SCAN predicts that a neutral interstitial lithium atom in GeSi5 [No. 156] (24-atom cell, Ge-rich) (remark: doubtful: it includes the strain energy of another functional's geometry) has a formation energy of 0.45 eV.

PBE predicts that a neutral oxygen vacancy in NaGdO2 [No. 141] (32-atom cell, from the pure elements) has a formation energy of 6.25 eV.

PBE gives a neutral Sb vacancy (site 1 of 3) in Ga2SbAs [P3m1] (36-atom cell, from the pure elements) (remark: doubtful) a formation energy of 2.31 eV.

PBE predicts that a neutral tin-on-germanium antisite (next to 3 Ge and 1 Sn) in SnGe4Si [No. 156] (24-atom cell, from the pure elements) (remark: doubtful: it includes the strain energy of another functional's geometry) has a formation energy of 0.40 eV.

rev-vdW-DF2 gives a neutral selenium vacancy (next to 3 Ti) in TiSn2S4Se2 [No. 156] (36-atom cell, from the pure elements) a formation energy of 2.12 eV.

PBE predicts that a neutral interstitial nitrogen atom in Ti2CO [No. 166] (28-atom cell, from the pure elements) (remark: doubtful: it includes the strain energy of another functional's geometry) has a formation energy of 2.22 eV.

PBE+D3(BJ) gives a neutral arsenic vacancy in CuAu-I ordered In0.5Ga0.5As [No. 115] (under +1.5% of biaxial strain in the (001) plane, 32-atom cell, from the pure elements) (remark: doubtful: it includes the strain energy of another functional's geometry) a formation energy of 2.83 eV.

PBE gives the neutral lithium self-interstitial in LiHS [No. 26] (24-atom cell, from the pure elements) (remark: doubtful: it includes the strain energy of another functional's geometry) a formation energy of 0.78 eV.